Computed values

compound & space group & case & functional & remark & result \\
\hline
Y2Cu2Pb & P4/mbm & (201) face & r2SCAN & on (201), with the saddle 0.70 eV below the gas & ΔE‡_diss from H2O(g) (r²SCAN) 0.00 eV \\
Hf2Ni2Pd & I4/mmm & (110) surface & r2SCAN & on (110), with the saddle 0.87 eV below the gas & ΔE‡_diss from H2O(g) (r²SCAN) 0.00 eV \\
Ca3Zn2Sn3 & Cmcm & (010) face & r2SCAN & on (010), with the saddle 0.36 eV below the gas & ΔE‡_diss from H2O(g) (r²SCAN) 0.00 eV \\
NbMnB3 & Cmcm & (150) face & r2SCAN & on (150), with the saddle 0.23 eV below the gas & ΔE‡_diss from H2O(g) (r²SCAN) 0.00 eV \\
BaAg12 & I4/mmm & (100) surface & r2SCAN & on the BaAg4 side of (100), with the saddle 0.14 eV below the gas & ΔE‡_diss from H2O(g) (r²SCAN) 0.00 eV \\
LaGe2 & Cmmm & (010) surface & r2SCAN & on (010), with the saddle 0.46 eV below the gas & ΔE‡_diss from H2O(g) (r²SCAN) 0.00 eV \\
La3AsS3 & P213 & (100) surface & r2SCAN & on (100), with the saddle 0.72 eV below the gas & ΔE‡_diss from H2O(g) (r²SCAN) 0.00 eV \\
V3CrIr4 & Cmmm & (221) surface & r2SCAN & on (221), with the saddle 0.68 eV below the gas & ΔE‡_diss from H2O(g) (r²SCAN) 0.00 eV \\
BaInBi & Pnma & (101) face & r2SCAN & on (101), with the saddle 0.41 eV below the gas & ΔE‡_diss from H2O(g) (r²SCAN) 0.00 eV \\
ScTa2C3 & Immm & (010) surface & r2SCAN & on (010), with the saddle 0.37 eV below the gas & ΔE‡_diss from H2O(g) (r²SCAN) 0.00 eV \\
Ta2NbRu & Fm-3m & (110) face & r2SCAN & on (110), with the saddle 0.53 eV below the gas & ΔE‡_diss from H2O(g) (r²SCAN) 0.00 eV \\
stannite Cu2ZnGeSe4 & I-42m & (001) surface & r2SCAN & on (001), O next to Cu, H to Se & ΔE‡_diss from H2O(g) (r²SCAN) 1.49 eV; r2SCAN transition-state energy for H2O dissociation 1.49 eV \\